First-principles data

O$_{2}$ adsorption on clean P4_2/mnm SnO$_{2}$(110), molecularly adsorbed at 0.78 per nm² / r²SCAN+rVV10 / length of the shortest adsorbate-to-surface O-Sn bond 2.55 angstrom / largest change in O–O bond distance upon adsorption 0.004 angstrom